Relaxed structures from a DFT study of Si on Ga's site next to a vacancy of Ga in GaN (P63mc)

They can include metastable forms, forms that only their symmetry keeps from distorting, and reference structures, such as a clean host or a free molecule. Many lattices were held, and may come from another functional. Learned potentials proposed many of the starting structures, and made any amorphous part.

A supercell with the defect (34 Ga, 36 N and 1 Si atoms, net moment 2 μB), relaxed in r2SCAN:
71
Lattice="-7.9599 2.7574 5.1846 7.9599 -2.7574 5.1846 4.7759 8.2721 5.1846" pbc="T T T"
N 0.007 1.835 1.955
Ga 1.597 0.919 2.564
Ga -1.602 0.956 2.577
N 6.336 -1.741 4.526
N -1.604 0.93 4.547
N 1.593 0.921 4.515
N -3.172 3.689 4.544
N 3.207 3.704 4.549
N 4.763 0.933 4.558
N 0.011 3.67 4.552
Ga 4.77 -0.931 5.184
Ga 0.002 1.831 5.187
Ga 6.386 1.804 5.183
Ga -3.175 1.862 5.198
Ga 3.184 1.854 5.183
Ga -1.576 4.603 5.19
Ga 1.615 4.597 5.201
Ga 4.811 4.632 5.178
N 6.387 7.351 6.964
N -3.172 1.839 7.137
N 0.008 1.815 7.145
N 3.17 1.84 7.149
N 6.378 1.83 7.141
N -4.769 4.594 7.139
N -1.584 4.591 7.144
N 1.588 4.591 7.147
N 4.786 4.579 7.133
N 7.963 4.599 7.125
N 4.752 -0.909 7.15
N -0.016 7.378 7.154
N 3.174 7.362 7.339
Ga 4.798 6.42 7.705
Ga 7.977 6.434 7.749
Ga -1.592 0.891 7.82
Ga 1.592 0.893 7.778
Ga 4.777 0.931 7.774
Ga 7.974 0.92 7.78
Ga -3.174 3.672 7.793
Ga 0.001 3.653 7.787
Ga 3.187 3.681 7.779
Ga 6.381 3.67 7.779
Ga 9.575 3.69 7.765
Ga -4.77 6.443 7.778
Ga -1.603 6.433 7.785
Ga 1.556 6.426 7.768
Ga -0.023 9.215 7.79
N 0.029 3.622 9.738
N 9.375 3.602 9.673
N 3.174 3.657 9.733
N 6.361 3.684 9.736
N -1.572 6.394 9.732
N 1.577 6.446 9.735
N 4.783 6.435 9.682
N 7.937 6.455 9.697
N -2.891 9.173 9.741
N 1.609 0.746 9.78
N -0.069 9.28 9.788
Si -1.586 10.071 10.346
Ga -0.024 1.753 10.377
Ga 3.189 1.815 10.377
Ga 1.585 4.59 10.37
Ga 4.767 4.602 10.371
Ga 7.944 4.641 10.384
Ga -0.022 7.36 10.365
Ga 3.192 7.352 10.358
Ga 6.358 7.361 10.354
N 1.597 4.598 12.319
N 4.773 4.611 12.326
N 3.207 7.341 12.321
N 6.365 7.355 12.291
Ga 4.794 6.449 13.034

A supercell with the defect (34 Ga, 36 N and 1 Si atoms, net moment 2 μB), relaxed in HSE06:
71
Lattice="-7.9599 2.7574 5.1846 7.9599 -2.7574 5.1846 4.7759 8.2721 5.1846" pbc="T T T"
N 0.007 1.838 1.951
Ga 1.597 0.926 2.558
Ga -1.601 0.973 2.581
N 6.337 -1.758 4.534
N -1.604 0.933 4.547
N 1.593 0.926 4.511
N -3.172 3.692 4.542
N 0.008 3.67 4.548
N 3.209 3.708 4.549
N 4.762 0.942 4.556
Ga 4.794 -0.931 5.17
Ga 0.001 1.83 5.188
Ga 6.387 1.804 5.178
Ga -3.173 1.867 5.2
Ga 3.188 1.854 5.179
Ga -1.579 4.603 5.189
Ga 1.612 4.569 5.205
Ga 4.818 4.632 5.175
N 6.387 7.353 6.965
N 4.755 -0.907 7.148
N -3.173 1.844 7.134
N 0.012 1.819 7.141
N 3.172 1.843 7.147
N 6.379 1.833 7.14
N -4.768 4.598 7.137
N -1.582 4.593 7.142
N 1.591 4.595 7.146
N 4.788 4.582 7.133
N 7.961 4.603 7.122
N -0.011 7.38 7.153
N 3.18 7.359 7.381
Ga 9.576 3.691 7.732
Ga 4.817 6.413 7.717
Ga 7.983 6.438 7.746
Ga -1.59 0.903 7.845
Ga 1.592 0.896 7.775
Ga 4.777 0.932 7.77
Ga 7.974 0.92 7.774
Ga -3.173 3.674 7.793
Ga 0 3.651 7.789
Ga 3.19 3.68 7.779
Ga 6.382 3.67 7.776
Ga -4.767 6.445 7.774
Ga -1.602 6.434 7.783
Ga 1.545 6.419 7.783
Ga -0.019 9.222 7.787
N 0.034 3.635 9.737
N 9.335 3.574 9.651
N 3.178 3.659 9.732
N 6.363 3.685 9.734
N -1.568 6.396 9.73
N 4.786 6.439 9.688
N 1.581 6.451 9.741
N 7.941 6.46 9.696
N -2.883 9.167 9.737
N 1.609 0.751 9.778
N -0.066 9.282 9.786
Si -1.584 10.076 10.342
Ga -0.048 1.754 10.365
Ga 3.189 1.816 10.375
Ga 1.587 4.587 10.367
Ga 4.768 4.603 10.371
Ga 7.927 4.655 10.385
Ga -0.024 7.364 10.363
Ga 3.195 7.359 10.364
Ga 6.365 7.368 10.353
N 1.599 4.597 12.316
N 4.777 4.612 12.325
N 3.209 7.346 12.326
N 6.37 7.359 12.29
Ga 4.799 6.454 13.03

A supercell with the defect (34 Ga, 36 N and 1 Si atoms, net moment 2 μB), relaxed in PBEsol:
71
Lattice="-7.9599 2.7574 5.1846 7.9599 -2.7574 5.1846 4.7759 8.2721 5.1846" pbc="T T T"
N 0.005 1.833 1.959
Ga -1.603 0.935 2.58
Ga 1.597 0.916 2.568
N 6.342 -1.687 4.505
N 1.594 0.917 4.517
N -3.173 3.687 4.545
N -1.603 0.928 4.553
N 4.762 0.932 4.558
N 0.008 3.663 4.555
N 3.203 3.702 4.551
Ga 4.753 -0.926 5.193
Ga 0.003 1.828 5.185
Ga 6.384 1.805 5.187
Ga -3.174 1.86 5.197
Ga 3.181 1.856 5.185
Ga -1.576 4.601 5.19
Ga 1.61 4.611 5.198
Ga 4.806 4.632 5.18
N 6.384 7.348 6.973
N -3.175 1.837 7.138
N 0.009 1.814 7.145
N 6.377 1.829 7.143
N -4.77 4.591 7.14
N -1.585 4.588 7.145
N 1.586 4.59 7.148
N 4.783 4.58 7.134
N 7.962 4.596 7.128
N 4.753 -0.913 7.152
N 3.171 1.837 7.15
N -0.018 7.373 7.156
N 3.168 7.361 7.324
Ga 4.777 6.426 7.703
Ga -1.592 0.888 7.796
Ga 1.594 0.891 7.777
Ga 4.778 0.928 7.776
Ga 7.972 0.919 7.786
Ga -3.174 3.672 7.792
Ga 0.003 3.655 7.785
Ga 3.184 3.681 7.778
Ga 6.378 3.672 7.782
Ga 9.57 3.686 7.787
Ga -4.772 6.442 7.781
Ga -1.602 6.432 7.786
Ga 1.57 6.432 7.764
Ga 7.973 6.429 7.752
Ga -0.023 9.207 7.789
N 0.027 3.622 9.738
N 9.383 3.606 9.681
N 3.171 3.655 9.733
N 6.354 3.681 9.736
N -1.576 6.393 9.734
N 1.573 6.441 9.739
N 4.783 6.431 9.686
N 7.939 6.448 9.701
N -2.894 9.167 9.733
N 1.609 0.752 9.778
N -0.06 9.273 9.787
Si -1.584 10.066 10.347
Ga -0.005 1.764 10.388
Ga 3.192 1.816 10.379
Ga 1.586 4.59 10.374
Ga 4.765 4.599 10.372
Ga 7.952 4.624 10.382
Ga 3.189 7.346 10.355
Ga -0.023 7.354 10.368
Ga 6.358 7.355 10.354
N 1.595 4.596 12.321
N 4.771 4.606 12.326
N 3.204 7.336 12.323
N 6.366 7.353 12.292
Ga 4.796 6.443 13.029

A supercell with the defect (34 Ga, 36 N and 1 Si atoms, net moment 2 μB), relaxed in RPBE:
71
Lattice="-7.9599 2.7574 5.1846 7.9599 -2.7574 5.1846 4.7759 8.2721 5.1846" pbc="T T T"
N 0.005 1.833 1.96
Ga -1.605 0.932 2.569
Ga 1.597 0.915 2.569
N 6.337 -1.75 4.529
N -1.606 0.926 4.544
N 1.593 0.918 4.519
N -3.171 3.687 4.547
N 4.766 0.923 4.56
N 0.015 3.671 4.557
N 3.208 3.702 4.551
Ga 4.755 -0.937 5.194
Ga 0 1.83 5.185
Ga 6.385 1.804 5.188
Ga -3.176 1.858 5.197
Ga 3.183 1.854 5.186
Ga -1.574 4.603 5.192
Ga 1.62 4.62 5.2
Ga 4.805 4.64 5.179
N 6.386 7.351 6.965
N -3.171 1.834 7.141
N 0.003 1.811 7.15
N 6.377 1.83 7.145
N -4.769 4.591 7.143
N -1.585 4.589 7.147
N 1.587 4.589 7.15
N 4.784 4.578 7.135
N 7.968 4.594 7.13
N 4.749 -0.913 7.154
N 3.169 1.837 7.152
N -0.019 7.376 7.156
N 3.166 7.363 7.263
Ga 4.774 6.43 7.685
Ga -1.594 0.878 7.807
Ga 1.592 0.89 7.778
Ga 4.778 0.928 7.777
Ga 7.973 0.92 7.787
Ga -3.173 3.67 7.793
Ga 0.002 3.654 7.786
Ga 3.185 3.681 7.78
Ga 6.38 3.673 7.783
Ga 9.579 3.69 7.795
Ga -4.771 6.443 7.779
Ga -1.603 6.434 7.785
Ga 1.572 6.435 7.752
Ga 7.97 6.43 7.75
Ga -0.028 9.209 7.793
N 0.024 3.611 9.741
N 9.435 3.639 9.704
N 3.172 3.654 9.737
N 6.363 3.684 9.739
N -1.578 6.396 9.735
N 1.574 6.443 9.729
N 4.778 6.434 9.67
N 7.934 6.45 9.698
N 1.609 0.745 9.781
N -2.929 9.197 9.759
N -0.075 9.277 9.792
Si -1.592 10.069 10.348
Ga -0.011 1.748 10.388
Ga 3.19 1.814 10.38
Ga 1.584 4.591 10.373
Ga 4.768 4.604 10.369
Ga 7.962 4.628 10.383
Ga 3.189 7.345 10.353
Ga -0.022 7.355 10.367
Ga 6.351 7.354 10.353
N 1.595 4.601 12.324
N 4.772 4.613 12.327
N 3.206 7.334 12.317
N 6.36 7.351 12.292
Ga 4.79 6.448 13.043
